Calculations on La₃Ni₄Ge₂ (lanthanum nickel germanide) [C2/m] with r2SCAN yield a unscreened plasma energy of free electrons of 2.67 eV, a least unscreened plasma energy over polarisations of 1.62 eV, a lowest plasmon of 12.90 eV, a plasmonic quality −ε1/ε2 at 633 nm of 0.34, a sunlight absorbed by an opaque piece of 40 % and a daylight through a 10 nm film of 30 %.
With r2SCAN, we obtain for Ba2PdGa3Sn4 [P-4m2] a unscreened plasma energy of free electrons of 3.84 eV, a least unscreened plasma energy over polarisations of 1.46 eV, a lowest plasmon of 11.51 eV, a plasmonic quality −ε1/ε2 at 633 nm of 0.07, a sunlight absorbed by an opaque piece of 39 % and a daylight through a 10 nm film of 23 %.
Calculations on ScIrGa4Al [P4/mmm] with r2SCAN yield a unscreened plasma energy of free electrons of 5.09 eV, a least unscreened plasma energy over polarisations of 4.35 eV, a lowest plasmon of 15.25 eV, a plasmonic quality −ε1/ε2 at 633 nm of 0.14, a sunlight absorbed by an opaque piece of 40 % and a daylight through a 10 nm film of 23 %.
With r2SCAN+U, we obtain for TmFe₂O₄ (thulium iron oxide) [C2/m] a unscreened plasma energy of free electrons of 1.83 eV, a least unscreened plasma energy over polarisations of 0.03 eV, a lowest plasmon of 1.36 eV, an interband onset of 1.54 eV, a width of clear window above plasmon of 0.18 eV and a sunlight absorbed by an opaque piece of 81 %.
With r2SCAN, we obtain for the Zr-Ta-Nb compound ZrTaNb₃ [Cmcm] a unscreened plasma energy of free electrons of 6.25 eV, a least unscreened plasma energy over polarisations of 5.08 eV, a lowest plasmon of 13.03 eV, a plasmonic quality −ε1/ε2 at 633 nm of 0.50, a sunlight absorbed by an opaque piece of 30 % and a daylight through a 10 nm film of 32 %.
Calculations on Pd4Sn3Ge [Pm] with r2SCAN yield a unscreened plasma energy of free electrons of 5.02 eV, a least unscreened plasma energy over polarisations of 4.43 eV, a lowest plasmon of 15.23 eV, a plasmonic quality −ε1/ε2 at 633 nm of 0.16, a sunlight absorbed by an opaque piece of 38 % and a daylight through a 10 nm film of 20 %.
Calculations on PtAuSb₄ (platinum gold antimonide) [P2₁/c] with r2SCAN yield a unscreened plasma energy of free electrons of 4.05 eV, a least unscreened plasma energy over polarisations of 3.95 eV, a lowest plasmon of 16.01 eV, a sunlight absorbed by an opaque piece of 42 %, a daylight through a 10 nm film of 13 % and a width of hyperbolic range of 0.00 eV.
Calculations on the Hf-Ir-Al compound Hf₂Ir₃Al [P6₃/mmc] with r2SCAN yield a unscreened plasma energy of free electrons of 3.79 eV, a least unscreened plasma energy over polarisations of 3.35 eV, a lowest plasmon of 19.90 eV, a plasmonic quality −ε1/ε2 at 633 nm of 0.08, a sunlight absorbed by an opaque piece of 42 % and a daylight through a 10 nm film of 22 %.
Calculations on the W-Fe-Ni compound WFeNi₂ [I4/mmm] with r2SCAN yield a unscreened plasma energy of free electrons of 4.29 eV, a least unscreened plasma energy over polarisations of 3.94 eV, a lowest plasmon of 16.48 eV, a sunlight absorbed by an opaque piece of 41 %, a daylight through a 10 nm film of 14 % and a width of hyperbolic range of 0.00 eV.
With r2SCAN, we obtain for the Pd-Bi compound Pd₇Bi₃ [C2/m] a unscreened plasma energy of free electrons of 3.62 eV, a least unscreened plasma energy over polarisations of 3.55 eV, a lowest plasmon of 12.83 eV, a plasmonic quality −ε1/ε2 at 633 nm of 0.27, a sunlight absorbed by an opaque piece of 36 % and a daylight through a 10 nm film of 20 %.
Calculations on Hf₄O (hafnium oxide) [Fdd2] with r2SCAN yield a unscreened plasma energy of free electrons of 3.04 eV, a least unscreened plasma energy over polarisations of 2.41 eV, a lowest plasmon of 15.43 eV, a sunlight absorbed by an opaque piece of 46 %, a daylight through a 10 nm film of 21 % and a width of hyperbolic range of 0.00 eV.
Calculations on the La-Ni-Cu compound LaNiCu [P-6m2] with r2SCAN yield a unscreened plasma energy of free electrons of 3.99 eV, a least unscreened plasma energy over polarisations of 3.67 eV, a lowest plasmon of 11.30 eV, a plasmonic quality −ε1/ε2 at 633 nm of 0.15, a sunlight absorbed by an opaque piece of 40 % and a daylight through a 10 nm film of 21 %.
With r2SCAN, we obtain for the La-Y-Ga compound LaYGa₆ [P-6m2] a unscreened plasma energy of free electrons of 4.10 eV, a least unscreened plasma energy over polarisations of 3.08 eV, a lowest plasmon of 13.64 eV, a plasmonic quality −ε1/ε2 at 633 nm of 0.36, a sunlight absorbed by an opaque piece of 35 % and a daylight through a 10 nm film of 15 %.
Calculations on Ca4Ni2RhC5 [C2/m] with r2SCAN yield a unscreened plasma energy of free electrons of 1.77 eV, a least unscreened plasma energy over polarisations of 0.37 eV, a lowest plasmon of 13.11 eV, an interband onset of 0.33 eV, a sunlight absorbed by an opaque piece of 63 % and a daylight through a 10 nm film of 41 %.
Calculations on the Mg-Zr-Pd compound Mg₂ZrPd₈ [C2/m] with r2SCAN yield a unscreened plasma energy of free electrons of 3.36 eV, a least unscreened plasma energy over polarisations of 2.86 eV, a lowest plasmon of 9.11 eV, a plasmonic quality −ε1/ε2 at 633 nm of 0.04, a sunlight absorbed by an opaque piece of 39 % and a daylight through a 10 nm film of 20 %.
With r2SCAN, we obtain for the Zn-Ga-Al compound Zn₅GaAl₆ [C2/m] a unscreened plasma energy of free electrons of 10.41 eV, a least unscreened plasma energy over polarisations of 10.26 eV, a lowest plasmon of 14.81 eV, a plasmonic quality −ε1/ε2 at 633 nm of 0.79, a sunlight absorbed by an opaque piece of 13 % and a daylight through a 10 nm film of 7 %.
With r2SCAN, we obtain for MgRh₆SiAs₃ [P-6m2] a unscreened plasma energy of free electrons of 3.09 eV, a lowest plasmon of 20.24 eV, a sunlight absorbed by an opaque piece of 47 %, a daylight through a 10 nm film of 26 %, a width of hyperbolic range of 0.00 eV and a mean interband ε2 from 800 to 2500 nm of 32.
With r2SCAN, we obtain for the Mg-Hf-Pd compound MgHf₂Pd₃ [P-3m1] a unscreened plasma energy of free electrons of 4.16 eV, a least unscreened plasma energy over polarisations of 4.05 eV, a lowest plasmon of 12.29 eV, a plasmonic quality −ε1/ε2 at 633 nm of 0.57, a sunlight absorbed by an opaque piece of 38 % and a daylight through a 10 nm film of 51 %.
Calculations on the Y-Mg compound Y₅Mg [P4/mmm] with r2SCAN yield a unscreened plasma energy of free electrons of 2.65 eV, a least unscreened plasma energy over polarisations of 1.10 eV, a lowest plasmon of 12.10 eV, a plasmonic quality −ε1/ε2 at 633 nm of 0.08, a sunlight absorbed by an opaque piece of 45 % and a daylight through a 10 nm film of 30 %.
Calculations on CaAg3 [P63/mmc] with r2SCAN yield a unscreened plasma energy of free electrons of 6.16 eV, a least unscreened plasma energy over polarisations of 5.96 eV, a lowest plasmon of 3.62 eV, a width of clear window above plasmon of 0.00 eV, a plasmonic quality −ε1/ε2 at 633 nm of 3.8 and a sunlight absorbed by an opaque piece of 14 %.
With r2SCAN, we obtain for the Y-Au-Al compound Y₃Au₈Al₃ [C2/m] a unscreened plasma energy of free electrons of 3.86 eV, a least unscreened plasma energy over polarisations of 3.21 eV, a lowest plasmon of 12.00 eV, a plasmonic quality −ε1/ε2 at 633 nm of 0.72, a sunlight absorbed by an opaque piece of 34 % and a daylight through a 10 nm film of 31 %.
With r2SCAN, we obtain for Pd2RhTe4 [C2/m] a unscreened plasma energy of free electrons of 3.91 eV, a least unscreened plasma energy over polarisations of 3.22 eV, a lowest plasmon of 18.17 eV, a plasmonic quality −ε1/ε2 at 633 nm of 0.39, a sunlight absorbed by an opaque piece of 35 % and a daylight through a 10 nm film of 27 %.
With r2SCAN, we obtain for Sr₂Cu₄AgSb₃ (strontium copper silver antimonide) [P-4m2] a unscreened plasma energy of free electrons of 3.54 eV, a least unscreened plasma energy over polarisations of 2.32 eV, a lowest plasmon of 12.87 eV, a sunlight absorbed by an opaque piece of 53 %, a daylight through a 10 nm film of 34 % and a width of hyperbolic range of 0.08 eV.
Calculations on LaY₂Si₄ (lanthanum yttrium silicide) [Immm] with r2SCAN yield a unscreened plasma energy of free electrons of 3.23 eV, a least unscreened plasma energy over polarisations of 2.08 eV, a lowest plasmon of 14.61 eV, a plasmonic quality −ε1/ε2 at 633 nm of 0.05, a sunlight absorbed by an opaque piece of 47 % and a daylight through a 10 nm film of 31 %.
Calculations on Pd2GaAl [P21] with r2SCAN yield a unscreened plasma energy of free electrons of 4.38 eV, a least unscreened plasma energy over polarisations of 4.28 eV, a lowest plasmon of 17.73 eV, a sunlight absorbed by an opaque piece of 43 %, a daylight through a 10 nm film of 22 % and a width of hyperbolic range of 0.00 eV.
Calculations on Ba₂Pd₅Ge₄ (barium palladium germanide) [Fmmm] with r2SCAN yield a unscreened plasma energy of free electrons of 3.84 eV, a least unscreened plasma energy over polarisations of 3.30 eV, a lowest plasmon of 11.19 eV, a plasmonic quality −ε1/ε2 at 633 nm of 0.06, a sunlight absorbed by an opaque piece of 45 % and a daylight through a 10 nm film of 41 %.
Calculations on CaPd₂P₂ (calcium palladium phosphide) [I4/mmm] with r2SCAN yield a unscreened plasma energy of free electrons of 5.08 eV, a least unscreened plasma energy over polarisations of 4.46 eV, a lowest plasmon of 15.34 eV, a sunlight absorbed by an opaque piece of 51 %, a daylight through a 10 nm film of 36 % and a width of hyperbolic range of 0.09 eV.
With r2SCAN, we obtain for Ta₄AlB (tantalum aluminum boride) [P4/mcc] a unscreened plasma energy of free electrons of 3.76 eV, a least unscreened plasma energy over polarisations of 3.00 eV, a lowest plasmon of 21.20 eV, a sunlight absorbed by an opaque piece of 45 %, a daylight through a 10 nm film of 17 % and a width of hyperbolic range of 0.00 eV.
With r2SCAN, we obtain for Y₂Pd₄ZnSi₃ (yttrium palladium zinc silicide) [P-4m2] a unscreened plasma energy of free electrons of 4.63 eV, a least unscreened plasma energy over polarisations of 3.69 eV, a lowest plasmon of 15.41 eV, a plasmonic quality −ε1/ε2 at 633 nm of 0.53, a sunlight absorbed by an opaque piece of 37 % and a daylight through a 10 nm film of 41 %.
With r2SCAN, we obtain for the Y-Sn compound Y₅Sn₃ [P6₃/mcm] a unscreened plasma energy of free electrons of 1.66 eV, a lowest plasmon of 13.58 eV, a sunlight absorbed by an opaque piece of 52 %, a daylight through a 10 nm film of 27 %, a width of hyperbolic range of 0.00 eV and a mean interband ε2 from 800 to 2500 nm of 19.
Calculations on the Sr-Ca-Mg compound Sr₂CaMg₉ [R-3m] with r2SCAN yield a unscreened plasma energy of free electrons of 4.50 eV, a least unscreened plasma energy over polarisations of 4.33 eV, a lowest plasmon of 9.79 eV, a plasmonic quality −ε1/ε2 at 633 nm of 1.2, a sunlight absorbed by an opaque piece of 23 % and a daylight through a 10 nm film of 35 %.
With r2SCAN, we obtain for YNpAs₂ (yttrium neptunium arsenide) [P4/mmm] a unscreened plasma energy of free electrons of 1.71 eV, a lowest plasmon of 16.13 eV, a sunlight absorbed by an opaque piece of 63 %, a daylight through a 10 nm film of 44 % and a mean interband ε2 from 800 to 2500 nm of 14.